Computed values

Compound  Case  Functional  Remark  Bader charge of the Mo atom in charge state +4 [e]  Bader charge of the Mo atom in charge state +3 [e]  Bader charge of the Mo atom in charge state +2 [e]  Bader charge of the Mo atom in charge state +1 [e]  Bader charge of the Mo atom in charge state -2 [e]
rhombohedral TiBaO₃  Mo_Ba center  r²SCAN  this charge state isn't settled  2.76  2.43  2.16  1.87  1.36